DFT results

Crystal; Space group; Theory; Remark; Mixing enthalpy with respect to R-3 RbLi2BiCl6 and R-3 RbLi2BiBr6 [meV atom⁻¹]
BiBr3Cl3Li2Rb; P1, no. 1; LDA; doubtful: it includes the strain energy of another functional's geometry; -0.827
BiBr5ClLi2Rb; P1, no. 1; HSE06; doubtful: it includes the strain energy of another functional's geometry; 0.176